First-principles data

* clean (100) surface of TiN, reaction MoOCl4 → MoOCl3* + Cl* at a full inhibitor layer of ethanol (bound by EtOH → C2H5O* + ½ H2; 6.7 per nm²), A = 1.78 nm², P = 10 Pa: transition-state theory on rev-vdW-DF2//r2SCAN+rVV10 (remark: not checked against measurements; each molecule is taken to wait as the bound ion; the adsorbed precursor is ionized, so this holds only at about one per cell; with estimated vibrations) Arrhenius activation energy of the reaction from the adsorbed state (400 °C) 0.90 eV, log10 of the rate constant of the reaction from the adsorbed state in s⁻¹ (400 °C) 4.1, log10 of the forward rate per site in s⁻¹, ignoring the reverse reaction (400 °C) 1.1
* amorphous Ta₂O₅ film surface with an areal OH density of 4.7/nm², reaction [C6H5N]H* + HfCl4 → [C6H5N]HfCl3* + HCl at a full inhibitor layer of aniline (bound by aniline + OH* → C6H6N* + H2O; 3.9 per nm²), A = 1.27 nm², P = 10 Pa: transition-state theory on rev-vdW-DF2//r2SCAN+rVV10 (remark: not checked against measurements; one patch of a glass that a learned potential made; the slab has a lower form; with estimated vibrations) Arrhenius activation energy of the reaction from the adsorbed state (250 °C) 2.05 eV, log10 of the rate constant of the reaction from the adsorbed state in s⁻¹ (250 °C) -6.6, log10 of the reverse rate constant in s⁻¹ (250 °C) 10.2, log10 of the reaction probability per collision (250 °C) -19.2
* non-crystalline Si₃N₄ with 4.3 surface NH₂ and 4.3 surface NH per square nanometer, reaction N-H* + benzaldehyde → N-(benzaldehyde·H)*, A = 1.16 nm², P = 10 Pa: transition-state theory on HSE06-D3(BJ)//r2SCAN+rVV10 (remark: r2SCAN+rVV10 missed its lab check on sticking probabilities; its edge-sharing tetrahedra may be unusually reactive; one patch of a glass that a learned potential made; the slab has a lower form) Arrhenius activation energy of the reaction from the adsorbed state (250 °C) 0.91 eV, log10 of the rate constant of the reaction from the adsorbed state in s⁻¹ (250 °C) 1.2, log10 of the reverse rate constant in s⁻¹ (250 °C) 0.4, log10 of the forward rate per site in s⁻¹, ignoring the reverse reaction (250 °C) -4.3
* W(110) (clean surface), reaction [C6H4N3]H* + Hf(NMe2)4 → [C6H4N3]Hf(NMe2)3* + HNMe2 (Hf(NMe2)4 = tetrakis(dimethylamido)hafnium) at a full inhibitor layer of benzotriazole (bound by benzotriazole → C6H5N3*; 2.0 per nm²), A = 1.48 nm², P = 10 Pa: transition-state theory on optB88-vdW//r2SCAN+rVV10 (remark: not checked against measurements; with estimated vibrations) Arrhenius activation energy of the reaction from the adsorbed state (250 °C) 0.22 eV, log10 of the rate constant of the reaction from the adsorbed state in s⁻¹ (250 °C) 6.4, log10 of the reverse rate constant in s⁻¹ (250 °C) 5.2, Arrhenius activation energy of desorption of the gaseous product (250 °C) 0.79 eV, log10 of the rate constant of desorption of the gaseous product in s⁻¹ (250 °C) 10.6, log10 of the reaction probability per collision (250 °C) -1.8